LiCa2NSe (P4/mmm) (on the lattice of LiCa2NTe) was studied in r²SCAN, where its computed band-gap energy equals 1.30 eV.
Within HSE, zircon-type hafnium orthosilicate (+2% biaxial strain in the (110) plane, other dimensions held) is found to have a computed lowest direct bandgap of 7.372 eV, an energy difference ΔE with respect to the unstrained lattice of 14.49 meV per atom and a direction-averaged in-plane stress σip (positive for tension) of 10.33 GPa.
CuPtSn8 (C222) was studied in r²SCAN, where its E_f equals -0.04 eV per atom.
Pt2CoNiCu2Al4 (Cm, #8) was studied in PET-OMat-S (machine-learned potential), where its E_f equals -0.48 eV per atom.
Within r²SCAN+SOC, Tl3BiSe4 (I4/mmm) is found to have a density of states within about 0.2 eV of the Fermi energy of 0.393 states/eV per atom.
MgCu2HfTe4 (I-42m, #121) (-1% biaxial strain in the (001) plane) was studied in r²SCAN, where its energy difference ΔE with respect to the unstrained lattice equals 0.974 meV per atom and its direction-averaged in-plane stress σip (positive for tension) equals -0.526 GPa.
Within PET-OMat-S (machine-learned potential), ordered Lu3Al0.5Ga0.5N (Fm-3m, #225) is found to have a polycrystalline P-wave velocity of 4.402 km s⁻¹, a speed of sound (shear waves, polycrystal) of 2.706 km s⁻¹ and a Debye temperature derived from elastic moduli of 329.0 K.
PtPdAl2 (Fm-3m) was studied in WC, where its density of states within about 0.2 eV of the Fermi energy equals 0.324 states/eV per atom and its avg. Fermi velocity vF equals 9.878 10⁵ m/s.
Within PET-OMat-S (machine-learned potential), RbAuS (Cmcm, #63) (remark: doubtful: it relaxed to a cell whose proportions differ from the given one's by over 8%) is found to have an E_f of -0.79 eV per atom.
Within HSE, Ag2ZnSiO4 (Pc, #7) (+1% uniaxial strain along [001]) is found to have a computed lowest direct bandgap of 2.312 eV, an energy difference ΔE with respect to the unstrained lattice of 0.309 meV per atom and a uniaxial stress (+ tensile, − compressive) of 0.750 GPa.
Within SevenNet-0 (machine-learned potential), Nb4CuGa (I422, #97) (remark: without LO-TO splitting) is found to have a highest optical phonon frequency at Γ of 221 cm^-1.
Within HSE, PtNiGeSi (Pmm2, #25) (at 2.5 GPa) is found to have a density of states within about 0.2 eV of the Fermi energy of 0.167 states/eV per atom and an avg. Fermi velocity vF of 8.103 10⁵ m/s.
Within HSE, MoNi5 (P-62m, #189) (remark: without LO-TO splitting) is found to have a highest optical phonon frequency at Γ of 292 cm^-1.
PbZn3Se4 (R3m, #160) was studied in HSE, where its mean atomic volume equals 26.5 A^3/atom.
Within BEEF-vdW, SnGe8Si3 (P3m1, #156) is found to have an E_f of 0.08 eV per atom.
Mg2Cd3HgTe6 (P3m1, #156) was studied in DFT-LDA, where its E_f equals -0.48 eV per atom.